Crystal  Symmetry  System  Method  Remark  Result
4H-SiC  P6₃mc  pair made of interstitial C and a P substitutional on C (Cᵢ–P(C)), h configuration on the C sublattice, M(q = +3) = 0 μ_B, M(q = +2) = 1 μ_B, with the q = +2 state metastable  r²SCAN  it has rearranged away from the named sites; the pair isn't bound at some charges  generalised configuration coordinate offset ΔQ between the +3 and +2 charge states 1.50 amu^½ Å; largest atomic displacement between the +3 and +2 charge states 0.20 angstrom
gaseous InH2Ph  -  name: dihydrido(phenyl)indium  G0W0@ωB97X-D3(BJ)//ωB97X-D3(BJ)  -  negative of the energy of occupied level 1 relative to vacuum, counted from the highest, degenerate levels grouped 9.2 eV
gas-phase ion-pair formation e⁻ + Ge(OH)(iPr-amd) → Ge(OH)⁺ + iPr-amd⁻ + e⁻  -  iPr-amd: N,N'-diisopropylacetamidinato  B2GP-PLYP-D3(BJ)//ωB97X-D3(BJ)  not checked against measurements  thermochemical threshold Eth(0 K) 8.76 eV
AlH3(N(CH3)3) adsorbed on Al/Sc-terminated Al3Sc(111) precovered with 2.5 acac per nm²  -  2.03 nm² cell, acac: acetylacetonate  optB88-vdW//rev-vdW-DF2  the same calculation in rev-vdW-DF2 missed its lab check on clean surfaces; it may split as it lands; an adsorbed state may be short-lived; the clean surface's cell may differ in width  ΔΔE_ads vs. clean surface (positive = weaker binding) 0.54 eV